r2SCAN ΔSCF on r2SCAN+rVV10 geometries predicts that an O atom (in a molecule with no bond to the surface; bonded to H and C; donating an H bond to O) of intact adsorbed acetic acid on (0001) surface of α-quartz (SiO2) with 9.7 geminal silanol groups per nm² (surface coverage 0.70 nm⁻²) (remark: its lab check passed, but had no case like this) has an O 1s core ionization energy (relative to the vacuum level of the surface with no adsorbate, calibrated using one experimental peak) of 539.86 eV, a ΔBE(O 1s) vs. the substrate peak of 1.86 eV, an O 1s CLS in the initial-state approximation, relative to the substrate peak of 1.35 eV and an O 1s final-state shift vs. the substrate line of 0.51 eV.